Computed values

When Ge2OF4 (Cc) is calculated with r2SCAN+rVV10 (remark: elastically unstable), the elastic constant C<sub>46</sub> is 0.0 GPa.

We ran DFT (r2SCAN) on MgPdAs (F-43m) and found that its Pd 4d projected DOS at the Fermi level (states/eV per Pd atom) is 0.35, its As 4s projected DOS at the Fermi level (states/eV per As atom) is 0.046 and its As 4p projected DOS at the Fermi level (states/eV per As atom) is 0.79.

When AuSn<sub>2</sub> (Pnnm) is calculated with DFT (r2SCAN), the product of resistivity and electron mean free path along the least favourable axis is 27.1 ×10⁻¹⁶ Ω m².

When BaSeF (C2/m) is calculated with r2SCAN+rVV10, the elastic constant C<sub>46</sub> is -4.2 GPa.

When Li<sub>2</sub>LaTa<sub>2</sub>O<sub>7</sub> (I4/mmm) is calculated with DFT (r2SCAN) (remark: metallic, and in good metals electrons carry most of the heat), the bulk-to-shear modulus ratio is 1.57, the v<sub>l</sub> is 5.41 km/s, the shear wave velocity is 3.17 km/s, the Debye velocity is 3.52 km/s, the Debye temperature θ<sub>D</sub> is 458 K and the κ<sub>L</sub>,min is 1.2 W/(m·K).

When La<sub>3</sub>Ag<sub>4</sub>Ga<sub>2</sub> (C2/m) is calculated with DFT (r2SCAN), the calculated bandgap energy is 0.0 eV.

When C15 ScCo<sub>2</sub> is calculated with r2SCAN + spin-orbit coupling, the Sc orbital moment for magnetization along the a axis is -0.011 μB and the Co orbital moment for magnetization along the a axis is 0.076 μB.

When MnTaTe<sub>4</sub> (C2/m) is calculated with r2SCAN+rVV10, the plasma frequency ω<sub>p</sub> is 2.72 eV, the v<sub>F</sub>,rms is 4.58 ×10⁵ m/s, the product of resistivity and mean free path is 32.6 ×10⁻¹⁶ Ω m², the plasma frequency along the direction where it is lowest is 1.96 eV, the maximum plasma frequency is 3.14 eV and the figure of merit ρλ along the optimal transport axis is 25.8 ×10⁻¹⁶ Ω m².

When La<sub>4</sub>BiSe<sub>3</sub> (I4/mmm) is calculated with r2SCAN+rVV10, the La 5d orbital occupancy per atom is 2.1, the La 4f orbital occupancy per atom is 0.2, the occupied La 4f band centre relative to E<sub>F</sub> is -2.13 eV, the Bi 6s orbital occupancy per atom is 1.5, the occupied Bi 6s band centre relative to E<sub>F</sub> is -11.14 eV and the Bi 6p orbital occupancy per atom is 3.6.

When LuRu4B4 (I41/acd) is calculated with DFT (r2SCAN), the real permittivity ε′ at 633 nm is 6.7 and the imaginary dielectric function ε<sub>2</sub>(633 nm) is 29.

We ran DFT (r2SCAN) on ScCoAl<sub>2</sub> (Cmcm) and found that its reflectivity at 450 nm is 56 %, its reflectivity at 550 nm is 54 %, its reflectivity at 633 nm is 53 % and its reflectivity at 650 nm is 53 %.

When DyNiGe (Pnma) is calculated with DFT (r2SCAN), the interband ε<sub>2</sub> at 3 eV is 12 and the interband ε<sub>2</sub> at 5 eV is 9.2.

We ran r2SCAN + spin-orbit coupling on MgGa2Te4 (I-4) and found that its r2SCAN+SOC band gap is 1.52 eV.

When BeCN<sub>2</sub> (I-4m2) is calculated with DFT (r2SCAN), the bulk modulus B<sub>0</sub> is 126 GPa.

When L21 YbPd<sub>2</sub>Sn is calculated with DFT (r2SCAN), the ΔH<sub>f</sub> is -0.8 eV per atom.

We ran DFT (r2SCAN) on TiCrAl<sub>6</sub> (P4/mmm) and found that its average interband ε₂ between 800 and 2500 nm is 38.

We ran r2SCAN+rVV10 on BaUTe<sub>6</sub> (P2<sub>1</sub>/c) and found that its V/N is 34 Å³ per atom.

When LaCuAl (P2<sub>1</sub>/c) is calculated with DFT (r2SCAN), the ΔH<sub>f</sub> is -0.4 eV per atom.

When GeS (I4/m) is calculated with r2SCAN+rVV10, the ΔH<sub>f</sub> is -0.2 eV per atom. Measurements on GeS (Pnma) find a formation enthalpy of -69 kJ/mol (298 K).

We ran DFT (r2SCAN) on MgHfPd<sub>2</sub>Ga<sub>2</sub> (P-3m1) and found that its Hf 5d orbital occupancy per atom is 3.1, its occupied Hf 5d band centre relative to E<sub>F</sub> is -2.57 eV, its Pd 4d orbital occupancy per atom is 9.3, its occupied Pd 4d band centre relative to E<sub>F</sub> is -3.64 eV, its Ga 4s orbital occupancy per atom is 1.2 and its occupied Ga 4s band centre relative to E<sub>F</sub> is -6.82 eV.

We ran DFT (r2SCAN) on BaNiSn (Pnma) and found that its unscreened Drude ħω_p is 2.24 eV, its smallest principal Drude plasma energy ħω_p is 1.39 eV, its lowest-energy plasmon is 10.65 eV, its solar-weighted absorptance of an optically thick sample is 51 %, its T<sub>vis</sub> of a 10 nm film is 43 % and its hyperbolic bandwidth is 0.00 eV.

When Gd<sub>2</sub>RuOsP<sub>2</sub>O<sub>2</sub> (P-4m2) is calculated with DFT (r2SCAN), the optical absorption per unit volume of a small spherical particle in water between 400 and 700 nm is 13 μm²/μm³ and the optical absorption per unit volume of a small spherical particle in water between 700 and 1350 nm is 4.0 μm²/μm³.

We ran DFT (r2SCAN) on hexagonal close-packed Re and found that its wavelength of the dip in reflectivity is 410 nm and its dip reflectance is 52 %.

When Hf<sub>2</sub>Rh<sub>5</sub>Pt (Pbam) is calculated with DFT (r2SCAN), the average Bader volume of Hf is 11.6 Å³, the average Bader volume of Rh is 16.0 Å³ and the average Bader volume of Pt is 18.2 Å³.